Computed values

## hcp Al (space group P63/mmc), -0.8% biaxial strain in the (0001) plane
MEAM (force field) results
energy difference ΔE with respect to the unstrained lattice: 1.028 meV per atom
average in-plane normal stress (+ tensile, − compressive): -1.259 GPa

## CdZrCSe (space group P3m1), +2% uniaxial strain along [0001], other dimensions held
DFT (LDA) results
energy difference ΔE with respect to the unstrained lattice: 2.311 meV per atom
stress along the uniaxial loading direction (positive for tension): 1.614 GPa